Computed values

According to HSE06 ΔSCF on r2SCAN+rVV10 geometries, a Si atom (bonded to 3 C and Cl) of intact adsorbed SiMe3Cl on fluorinated wurtzite ZnO(10-10) (F coverage 11.9 nm⁻²) (0.75 nm⁻² coverage) (remark: its lab check passed, but had no case like this; the surface is metastable, as it has a lower form; at best metastable, as a reacted form is lower; a bond of the surface opens) has a BE(Si 2p3/2) relative to E_vac of the surface prior to adsorption (single-line experimental calibration) of 107.97 eV.

According to r2SCAN ΔSCF on r2SCAN+rVV10 geometries, a Si atom (in F3Si; bonded to 3 F, and to O of the surface) of reacted SiF4 (split into F3Si (on Ga and O) and F (on Ga)) on β-Ga2O3 (010) surface without adsorbates (0.73 nm⁻² coverage) (remark: its lab check passed, but had no case like this; the surface is metastable, as it has a lower form; other products may be lower) has a BE(Si 2p3/2) relative to E_vac of the surface prior to adsorption (single-line experimental calibration) of 110.29 eV.

At the HSE06 ΔSCF on r2SCAN+rVV10 geometries level, a surface Si atom (bonded to 3 N, and to O of the adsorbate; 0.2 Å below the adsorbate-free surface's top heavy atom) beside intact adsorbed N2O on β-Si3N4 (0001) surface without adsorbates (0.67 nm⁻² coverage) (remark: its lab check passed, but had no case like this; the surface is metastable, as it has a lower form) shows a BE(Si 2p3/2) relative to E_vac of the surface prior to adsorption (single-line experimental calibration) of 108.27 eV and a ΔEB(Si 2p3/2) relative to the substrate line of 1.45 eV.

At the PBEsol ΔSCF on r2SCAN+rVV10 geometries level, a surface Si atom (bonded to 3 Co and 3 Si, and to Cl of the adsorbate; level with the adsorbate-free surface's top heavy atom) beside intact adsorbed WCl5 on clean CoSi2(111) with the surface stacking sequence Si/Co/Si (0.91 nm⁻² coverage) (remark: its lab check passed, but had no case like this; may be in another magnetic state; at best metastable, as a reacted form is lower) shows a BE(Si 2p3/2) relative to the Fermi edge with single-line experimental calibration of 99.76 eV and a ΔEB(Si 2p3/2) relative to the substrate line of 0.19 eV.

According to r2SCAN ΔSCF on r2SCAN+rVV10 geometries, a Si atom (in Cl3Si; bonded to 3 Cl, and to 3 Pd of the surface) of reacted SiCl4 (split into Cl3Si (on Pd) and Cl (on Pd)) on clean (111) surface of palladium (0.95 nm⁻² coverage) (remark: its lab check passed, but had no case like this; other products may be lower) has a BE(Si 2p3/2) relative to the Fermi edge with single-line experimental calibration of 101.07 eV.

At the RPBE ΔSCF on r2SCAN+rVV10 geometries level, a surface Si atom (bonded to 4 Ni and Si, and to Cl of the adsorbate; level with the adsorbate-free surface's top heavy atom) beside intact adsorbed GeCl4 on NiSi(010) (clean surface, Pnma indexing, b = shortest axis) (0.89 nm⁻² coverage) (remark: its lab check passed, but had no case like this; the thin slab distorts; the surface is metastable, as it has a lower form; partly dissociated, with a bond stretched by over 18%; at best metastable, as a reacted form is lower) shows a BE(Si 2p3/2) relative to the Fermi edge with single-line experimental calibration of 100.03 eV and a ΔEB(Si 2p3/2) relative to the substrate line of 0.36 eV.

At the r2SCAN ΔSCF on r2SCAN+rVV10 geometries level, a Si atom (bonded to 2 H and 2 N, and to N of the surface) of intact adsorbed SiH2(NEt2)2 on bare cubic TaN(100), distorted (coverage 0.65 per nm²) (remark: its lab check passed, but had no case like this; the thin slab distorts; the surface is metastable, as it has a lower form; the slab is probably too thin, so it may be 0.4 eV off) shows a BE(Si 2p3/2) relative to the Fermi edge with single-line experimental calibration of 102.24 eV.

According to HSE06 ΔSCF on r2SCAN+rVV10 geometries, a Si atom (bonded to 3 Cl and Si, and to N of the surface) of intact adsorbed Si2Cl6 on NH2- and H-passivated Si(100)-2×1 (one of each per dimer, NH2 lining one side of the row and H the other) (0.85 nm⁻² coverage) (remark: its lab check passed, but had no case like this) has a BE(Si 2p3/2) relative to E_vac of the surface prior to adsorption (single-line experimental calibration) of 106.88 eV and a ΔEB(Si 2p3/2) relative to the substrate line of 3.52 eV.

At the RPBE ΔSCF on r2SCAN+rVV10 geometries level, a Si atom (bonded to 2 H and 2 N, and to 2 Cu of the surface) of intact adsorbed SiH2(NEt2)2 on clean (111) surface of copper (0.67 nm⁻² coverage) (remark: its lab check passed, but had no case like this) shows a BE(Si 2p3/2) relative to the Fermi edge with single-line experimental calibration of 100.74 eV.

At the HSE06 ΔSCF on r2SCAN+rVV10 geometries level, a Si atom (in a molecule with no bond to the surface; bonded to 3 O and C) of intact adsorbed SiPh(OMe)3 on hydroxylated α-Al2O3(0001) surface with 15.3 bridging OH groups per nm² (0.73 nm⁻² coverage) (remark: its lab check passed, but had no case like this) shows a BE(Si 2p3/2) relative to E_vac of the surface prior to adsorption (single-line experimental calibration) of 107.02 eV.

According to HSE06 ΔSCF on r2SCAN+rVV10 geometries, a Si atom (in Cl3Si; bonded to 3 Cl, and to C of the surface) of reacted SiCl4 (split into Cl3Si (on C and Si) and Cl (on Si)) on clean (11-20) surface of the 4H polytype of SiC (0.93 nm⁻² coverage) (remark: its lab check passed, but had no case like this; other products may be lower; less sure, as electrons probably drifted into a level that the hole pulls down) has a BE(Si 2p3/2) relative to E_vac of the surface prior to adsorption (single-line experimental calibration) of 108.76 eV and a ΔEB(Si 2p3/2) relative to the substrate line of 3.19 eV.

According to r2SCAN ΔSCF on r2SCAN+rVV10 geometries, a surface Si atom (bonded to Si and 2 Ge, and to C of the adsorbate; 0.4 Å below the adsorbate-free surface's top heavy atom) beside reacted AlMe2Cl (split into CH3AlCl (on Ge and Si) and CH3 (on Si)) on pristine Si0.5Ge0.5(100) with buckled dimers in a p(2×2) arrangement (0.82 nm⁻² coverage) (remark: its lab check passed, but had no case like this; one random arrangement of the alloy; other products may be lower) has a BE(Si 2p3/2) relative to E_vac of the surface prior to adsorption (single-line experimental calibration) of 104.43 eV, a ΔEB(Si 2p3/2) relative to the substrate line of 0.22 eV, a Si 2p3/2 initial-state shift vs. the substrate line of 0.01 eV and a Si 2p3/2 final-state shift vs. the substrate line of 0.21 eV.

At the r2SCAN ΔSCF on r2SCAN+rVV10 geometries level, a Si atom (bonded to N and 3 C; one of 2 alike) of intact adsorbed SiMe3(NHSiMe3) on unpassivated germanium (100) in the p(2×2) tilted-dimer structure (0.78 nm⁻² coverage) (remark: its lab check passed, but had no case like this) shows a BE(Si 2p3/2) relative to E_vac of the surface prior to adsorption (single-line experimental calibration) of 106.12 eV.

At the r2SCAN ΔSCF on r2SCAN+rVV10 geometries level, a Si atom (in Cl3Si; bonded to 3 Cl, and to Ga of the surface) of the adsorbed product of the step Si2Cl6 → SiCl3* + SiCl3* (SiCl3 = trichlorosilyl) on bare GaAs(110) (coverage 0.74 per nm²) (remark: its lab check passed, but had no case like this; the product may have lower forms) shows a BE(Si 2p3/2) relative to E_vac of the surface prior to adsorption (single-line experimental calibration) of 106.94 eV.

According to HSE06 ΔSCF on r2SCAN+rVV10 geometries, a Si atom (bonded to 3 Cl and Si) of intact adsorbed Si2Cl6 on hydroxylated m-ZrO2(-111) at a bridging OH coverage of 4.5 nm⁻² (0.75 nm⁻² coverage) (remark: its lab check passed, but had no case like this; partly dissociated, with a bond stretched by over 18%; a bond of the surface opens) has a BE(Si 2p3/2) relative to E_vac of the surface prior to adsorption (single-line experimental calibration) of 106.81 eV.

According to HSE06 ΔSCF on r2SCAN+rVV10 geometries, a Si atom (in a molecule with no bond to the surface; bonded to O and 3 C) of intact adsorbed SiMe3(OH) on α-cristobalite SiO2(101) with 4.9 single silanols per nm² (coverage 0.61 per nm²) (remark: its lab check passed, but had no case like this) has a BE(Si 2p3/2) relative to E_vac of the surface prior to adsorption (single-line experimental calibration) of 106.65 eV and a ΔEB(Si 2p3/2) relative to the substrate line of -2.04 eV.